First-principles data

Within DFT-PBEsol, Ti6Nb4CoPd (space group I4/mmm, no. 139) (under biaxial strain of +0.5% in the (110) plane) is found to have a strain normal to the (110) plane of -0.721 %.

Within DFT (r2SCAN), B2NP (space group P-4m2, no. 115) (under biaxial strain of -1.2% in the (110) plane) is found to have a strain normal to the (110) plane of 0.513 %.

Within DFT (r2SCAN), tetragonal SiS2 (under biaxial strain of +0.8% in the (110) plane) is found to have a strain normal to the (110) plane of -0.683 %.

MnIr3 (space group P4/mmm, no. 123) (under biaxial strain of +1.5% in the (110) plane) was studied in DFT-PBEsol (remark: not the ground state), where its strain normal to the (110) plane equals -0.683 %.

Within DFT (r2SCAN), ScRh2NiB (space group P4/mmm, no. 123) (under biaxial strain of -3% in the (110) plane) is found to have a strain normal to the (110) plane of 2.794 %.

Within DFT (r2SCAN), tetragonal SrHfO3 (space group I4/mcm) (+0.75% biaxial strain in the (110) plane) is found to have a strain normal to the (110) plane of -0.378 %.

Co2ZrGe2 (space group I4/mmm, no. 139) (under biaxial strain of -0.8% in the (110) plane) was studied in DFT (r2SCAN), where its strain normal to the (110) plane equals 0.566 %.

Within DFT (r2SCAN), Ba3In2O6 (space group I4/mmm, no. 139) (under biaxial strain of -2% in the (110) plane) is found to have a strain normal to the (110) plane of 1.268 %.

Within DFT (r2SCAN), NbIrCo2 (space group P4/mmm, no. 123) (under biaxial strain of -0.8% in the (110) plane) is found to have a strain normal to the (110) plane of 0.507 %.

Within DFT (r2SCAN), RhSn2 (space group I4/mcm, no. 140) (under biaxial strain of +2% in the (110) plane) is found to have a strain normal to the (110) plane of -1.593 %.

Nb2Co (space group I4/mcm, no. 140) (under biaxial strain of +3% in the (110) plane) was studied in DFT (r2SCAN), where its strain normal to the (110) plane equals -3.698 %.

Within DFT (r2SCAN), rutile IrO2 (under biaxial strain of -2.4% in the (110) plane) is found to have a strain normal to the (110) plane of 1.404 %.

ZrTiCo2Cu2In2 (space group P-4m2) (-0.8% biaxial strain in the (110) plane) was studied in DFT (r2SCAN), where its strain normal to the (110) plane equals 1.048 %.

ZrWCoSi2 (space group I-4m2) (-3% biaxial strain in the (110) plane) was studied in DFT (r2SCAN), where its strain normal to the (110) plane equals 2.519 %.

W2B (space group I4/mcm) (-0.75% biaxial strain in the (110) plane) was studied in DFT (r2SCAN), where its strain normal to the (110) plane equals 0.591 %.

Within DFT (r2SCAN), stannite Cu2CdSiTe4 (under biaxial strain of +1% in the (110) plane) is found to have a strain normal to the (110) plane of -0.751 %.

Ag4SnSb (space group P4/mmm, no. 123) (under biaxial strain of +1% in the (110) plane) was studied in DFT (r2SCAN), where its strain normal to the (110) plane equals -1.417 %.

Within DFT (r2SCAN), tetragonal SrRuO3 (space group I4/mcm, no. 140) (under biaxial strain of +0.5% in the (110) plane) is found to have a strain normal to the (110) plane of -0.320 %.

Within DFT (r2SCAN), tetragonal YSi2 (under biaxial strain of -1.5% in the (110) plane) is found to have a strain normal to the (110) plane of 1.195 %.

GaB2N2P (space group I-4m2, no. 119) (under biaxial strain of -1% in the (110) plane) was studied in DFT (r2SCAN), where its strain normal to the (110) plane equals 0.681 %.

Within DFT (r2SCAN), LuScZnIn (space group I4/mmm, no. 139) (under biaxial strain of -1.5% in the (110) plane) is found to have a strain normal to the (110) plane of 1.860 %.

Fe7Ga (space group I4/mmm) (-1.5% biaxial strain in the (110) plane) was studied in DFT (r2SCAN), where its strain normal to the (110) plane equals 2.277 %.

Within DFT-PBEsol, SrPb2Bi (space group P4/mmm, no. 123) (under biaxial strain of -0.8% in the (110) plane) is found to have a strain normal to the (110) plane of 0.681 %.

SrHgIn2Ge (space group I4mm) (-0.8% biaxial strain in the (110) plane) was studied in DFT-PBEsol, where its strain normal to the (110) plane equals 0.997 %.